MgTa2S4 (magnesium tantalum sulfide) [No. 51] / r2SCAN / density: 6.83 g/cm³ / decomposition energy (negative if stable): -5 meV per atom / cohesive energy of the solid: 5.59 eV per atom
BaNiCuP2 (barium nickel copper phosphide) [No. 119] / r2SCAN / density: 5.68 g/cm³ / decomposition energy (negative if stable): 35 meV per atom / cohesive energy of the solid: 4.21 eV per atom / N(E_F): 0.61 per eV per atom
SrAu2Ge2 [I4/mmm] / r2SCAN / density: 9.71 g/cm³ / decomposition energy (negative if stable): -17 meV per atom / cohesive energy of the solid: 3.79 eV per atom / N(E_F): 0.30 per eV per atom; vs expt.: density 9.89 g/cm³ (ThCr2Si2 type, X-ray density, X-ray diffraction)
MnWO4 (manganese tungsten oxide) [No. 13] / r²SCAN+rVV10 / density: 7.43 g/cm³ / decomposition energy (negative if stable): -100 meV per atom / cohesive energy of the solid: 6.22 eV per atom; vs expt.: density 7 g/cm³ (huebnerite)
PbCl2-type BaBrCl [Pnma] / r²SCAN+rVV10 / density: 4.33 g/cm³ / decomposition energy (negative if stable): 82 meV per atom / cohesive energy of the solid: 4.42 eV per atom; vs expt.: BaBrCl (Pnma): density 4.5 g/cm³ (Eu-doped)
NaMnPO4 [No. 148] / r²SCAN+U / density: 3.11 g/cm³; vs expt.: NaMnPO4 (natrophilite, olivine type, Pnma): density 3.41 g/cm³ (measured specific gravity, natural mineral)
LaSiTe3 [No. 148] / r²SCAN+rVV10 / density: 5.08 g/cm³ / decomposition energy (negative if stable): 92 meV per atom / cohesive energy of the solid: 4.23 eV per atom
rutile SnO2 [No. 136] / PBE / density: 6.63 g/cm³ / decomposition energy (negative if stable): -450 meV per atom / cohesive energy of the solid: 4.75 eV per atom; vs expt.: density 6.8 g/cm³ (cassiterite (rutile type)), cohesive energy 4.7372 eV per atom (tetragonal, 0 K)
Ca2Hg2FeO5 (calcium mercury iron oxide) [No. 12] / r²SCAN+U / density: 6.53 g/cm³ / decomposition energy (negative if stable): 34 meV per atom
YTi2Si2 (yttrium titanium silicide) [No. 139] / r2SCAN / density: 4.32 g/cm³ / decomposition energy (negative if stable): 52 meV per atom / cohesive energy of the solid: 5.33 eV per atom / N(E_F): 0.32 per eV per atom
smithsonite (ZnCO3) [No. 167] / PBE / density: 4.26 g/cm³ / decomposition energy (negative if stable): -24 meV per atom / cohesive energy of the solid: 5.07 eV per atom; vs expt.: density 4.4 g/cm³ (298 K)
BaLa2Mn4Si4 (barium lanthanum manganese silicide) [No. 139] / r2SCAN / density: 5.13 g/cm³ / decomposition energy (negative if stable): 78 meV per atom / cohesive energy of the solid: 4.27 eV per atom / N(E_F): 0.55 per eV per atom